DFT results

[TM] Ag2FePbS4 (space group Fmm2, #42): mean density of states in a window of roughly ±0.4 eV centred on EF = 0.446 states/eV per atom, largest atomic spin magnetic moment = 2.864 μ_B